Calculated properties

At the r²SCAN+rVV10 level, orthorhombic GaAl2N3 (Cmc21) shows a pressure derivative of the average refractive index (dn/dP) of -2.43 10⁻³ per GPa, a largest stress-optical coefficient of 2.39 per TPa, a maximum acousto-optic figure of merit M2 for longitudinal waves of 0.90 10⁻¹⁵ s³/kg and a highest value of the Brillouin figure n⁷p²/(ρv) of 31.1 10⁻⁹ m² s/kg.
According to DFT (PBEsol), triclinic VSb3O7 (P-1) has a pressure derivative of the average refractive index (dn/dP) of 62.32 10⁻³ per GPa, a largest stress-optical coefficient of 19.97 per TPa, a maximum acousto-optic figure of merit M2 for longitudinal waves of 127.21 10⁻¹⁵ s³/kg and a highest value of the Brillouin figure n⁷p²/(ρv) of 1680.8 10⁻⁹ m² s/kg.